Q: What does r2SCAN+rVV10 give for a surface O atom (bonded to 3 Hf; 3.9 Å below the adsorbate-free surface's top heavy atom) beside reacted GeCl4 (split into Cl3Ge (on O) and Cl (on Hf)) on amorphous HfO2 with 6.7 OH groups/nm² (coverage 0.84 per nm²) (remark: one small patch, and a learned potential made the glass; other products may be lower)?
A: The shortest O-Hf bond distance is 2.00 Å and the largest bonded O–Hf distance is 2.15 Å.